Computed values

At the r²SCAN level, Ge2Si3 (space group No. 74) (+1% biaxial strain in the (010) plane) shows an a of 3.947 Å, a b-axis length of 3.894 Å, a lattice constant c of 27.84 Å, a mass per unit volume of 3.563 g/cm³, a ⟨d_NN⟩ of 2.389 Å and a smallest first-neighbour distance of silicon of 2.369 Å.

According to MACE-MPA-0+D3(BJ) (machine-learned potential), tetragonal YNbO4 (space group I41/a) has a heat of formation of -3.31 eV per atom.

According to r²SCAN, Mg3SnSe2Te2 (space group No. 160) has a conduction-band effective mass of 0.25 mₑ.

According to SevenNet-0 (machine-learned potential), RuNi3Al4 (space group P4/mmm) has a lowest q = 0 optical phonon frequency ν_opt (minus sign if imaginary) of 95.59 1/cm.